Simulation summary

CsK2Au3Br6 (C2/m)
functional: DFT (PBEsol)
mean distance from Cs to its 6 nearest neighbours: 3.604 Å

ordered In₀.₂₅Al₀.₅Ga₀.₂₅As₀.₅Sb₀.₅ (Pm), (010)-plane biaxial strain: -0.75%
functional: DFT (PBEsol)
lowest optical phonon at the zone centre (negative if imaginary): 36.08 cm⁻¹

Ge2Sn2TeSSe2 (Cm)
functional: DFT (PBEsol)
transverse speed of sound in a polycrystal: 1.564 km/s
elastic Debye temperature: 178.5 K

Cs₂AlCl₅ (I4mm)
functional: DFT (PBEsol)
mean electron effective mass: 0.57 m_e

NaSr₂O₆I (Fm3̄m)
functional: hybrid DFT (HSE06)
calculated band gap: 4.78 eV

IrAgCu₃ (Cm), (001)-plane biaxial strain: +1.2%
functional: hybrid DFT (HSE06)
density of states within about 0.2 eV of the Fermi level: 0.377 states/eV per atom
energy relative to the unstrained cell: 3.980 meV/atom
mean in-plane stress, positive in tension: 3.796 GPa

In₄NPAs₂ (P3m1), (101̄0)-plane biaxial strain: +1.5%
functional: r2SCAN+SOC
calculated band gap: 0.00 eV

Nb₃Rh (Pm3̄n), (111) biaxial strain, ε∥ = +2%, ε⊥ = 0
functional: DFT (r2SCAN)
lowest optical phonon at the zone centre (negative if imaginary): 101.7 cm⁻¹

ZnCd3Hg2Se4Te2 (Cm)
functional: DFT (r2SCAN)
volume: 29.9 Å³/atom

CoAu₂AgIn (P3m1)
functional: DFT (PBEsol)
transverse speed of sound in a polycrystal: 1.392 km/s
elastic Debye temperature: 179.4 K

WRuCoNi (Pmmm), (001)-plane biaxial strain: +2%
functional: DFT (PBEsol)
volume: 12.5 Å³/atom

Mo₂BSi (P6₃/mmc)
functional: PET-OMat-S (machine-learned potential)
remark: without LO-TO splitting
highest zone-center phonon frequency: 606 cm-1

CdLaZnIn₂ (I4̄m2)
functional: PET-MAD-S 1.6 (machine-learned potential)
remark: without LO-TO splitting
highest zone-center phonon frequency: 196 cm-1

Al₂BAs₃ (I4̄m2), (001)-plane biaxial strain: +0.75%
functional: DFT (r2SCAN)
volume: 19.9 Å³/atom

TaMoSi₂As₂ (P4mm)
functional: PET-OMAD-S (machine-learned potential)
shear modulus (Hill average): 85.43 GPa
Young's modulus (Hill average): 217.9 GPa
elastic constant C11: 226.7 GPa
elastic constant C12: 129.6 GPa
elastic constant C13: 112.5 GPa
elastic constant C33: 295.6 GPa

MnSn (P6/mmm)
functional: PET-OMat-S (machine-learned potential)
volume: 18.5 Å³/atom